First-principles data

compound, space group, case, method, remark, result
HfPt2Se4Te2, Cm, -, r2SCAN+rVV10, doubtful: the gap is so narrow that the bands may be crossed or inverted, calculated smallest direct gap 0.419 eV
PbGe9, I-4m2, -, MACE-MPA-0 (machine-learned potential), without LO-TO splitting, top optical phonon 263 cm-1
SbB3N2P2, "P3m1, trigonal", -, WC, -, density of states within about 0.2 eV of the Fermi level 0.136 states/eV per atom
HfTiO4, "P-421m, tetragonal", -1.6% biaxial strain in the (001) plane, HSE06, -, calculated smallest direct gap 4.120 eV
BeCd5Te6, "P3m1, trigonal", -, r2SCAN, -, energy of formation -0.49 eV/atom
Cu6InO8, "Fm-3m, cubic", -, PBEsol, -, volume 12.7 Å³/atom
V3C, "Pnma, orthorhombic", -, r2SCAN, -, bulk modulus 245 GPa
Ag2CO3, "P21/m, monoclinic", "+2% uniaxial strain along [001], other dimensions held", r2SCAN, doubtful, hole mass (harmonic mean over directions) 1.173 m_e
Ta2Co2Al, "P4/mbm, tetragonal", +3% biaxial strain in the (001) plane, LDA, "doubtful: the k-mesh, or the interpolation on it, may be too coarse", density of states within about 0.2 eV of the Fermi level 0.681 states/eV per atom
Sn6Se5S, "P-62m, hexagonal", -, MACE-MPA-0 (machine-learned potential), -, elastic constant C44 28.52 GPa; Poisson's ratio (Hill average) 0.315; longitudinal speed of sound in a polycrystal 3.500 km/s; transverse speed of sound in a polycrystal 1.819 km/s; elastic Debye temperature 200.6 K
Cs3RhF6, "C2/m, monoclinic", -1% uniaxial strain along [010], optPBE-vdW, -, calculated smallest direct gap 2.265 eV
SrCaAs4O8, "Cm, monoclinic", -, r2SCAN+D3(BJ), -, energy of formation -1.97 eV/atom
In3GaAs3P, "P4/mmm, tetragonal", +2.4% biaxial strain in the (001) plane, PBEsol, -, "density of states within about 0.2 eV of the Fermi level 0.573 states/eV per atom; energy relative to the unstrained cell 12.35 meV/atom; mean in-plane stress, positive in tension 3.715 GPa"
PbBi2S4, R-3m, -, r2SCAN, -, calculated smallest direct gap 1.092 eV
Ti2Bi, I4/mmm, at 6 GPa, r2SCAN, -, change in volume -6.044 %
TiRhPtCu, Pmmm, -, HSE06, without LO-TO splitting, top optical phonon 235 cm-1
Pb4Hg2S5Se, "P3m1, trigonal", on the lattice of Cd4Hg2S5Se, r2SCAN, -, mean distance to the nearest neighbour 2.564 Å; mean distance from the Pb site to its 4 nearest neighbours 2.650 Å
PdCu2Si, "I4/mmm, tetragonal", -, PBEsol, -, volume 12.4 Å³/atom
AlAg5Zn2, "I4/mmm, tetragonal", -, r2SCAN, -, density 8.954 g/cm³; mean distance to the nearest neighbour 2.759 Å; lattice constant a 6.374 Å; lattice constant c 6.364 Å; mean distance from the Al site to its 14 nearest neighbours 2.941 Å
Mg2Ge2Se3Te3, "Cm, monoclinic", +1% biaxial strain in the (001) plane, rev-vdW-DF2, -, volume 26.9 Å³/atom
TiAlO3, Pnma, +4.5% biaxial strain in the (001) plane, BEEF-vdW, -, volume 10.0 Å³/atom
Cu2ZnGeSTe3, Cm, -, r2SCAN, -, energy of formation -0.29 eV/atom
Sr2Pb4O4BrCl3, "P1, triclinic", -, r2SCANh, -, calculated band gap 3.38 eV
MgFePd6, "P4/mmm, tetragonal", -, PBEsol+SOC, -, net moment 0.50 μB/atom
LaTlSeTe, "R3m, rhombohedral", -, BLYP, -, volume 38.4 Å³/atom
Zr4V4SiGe3, "Pm, monoclinic", -, PET-OMAD-S (machine-learned potential), -, volume 16.3 Å³/atom
La2CoSiGe, "Cm, monoclinic", -1.6% uniaxial strain along [100], r2SCAN, -, volume 22.6 Å³/atom
pyrochlore Lu2Pt2O7, -, -1.2% biaxial strain in the (111) plane, r2SCAN, -, calculated smallest direct gap 2.363 eV
Co2CuAl4, R-3m, -, r2SCAN, -, volume 12.9 Å³/atom
YLu2Cu3, "P4/mmm, tetragonal", -, SevenNet-l3i5 (machine-learned potential), -, shear modulus (Hill average) 25.46 GPa; Young's modulus (Hill average) 68.59 GPa; elastic constant C11 111.5 GPa; elastic constant C12 56.66 GPa; elastic constant C13 56.84 GPa; elastic constant C33 109.7 GPa
LiYBr4, "P2/m, monoclinic", +1% uniaxial strain along [010], HSE06+D3, -, longest distance from Y to its first shell of neighbours 2.826 Å; mean transverse strain -0.284 %
LiVOsSn, "F-43m, cubic", -, HSE06, -, calculated band gap 0.82 eV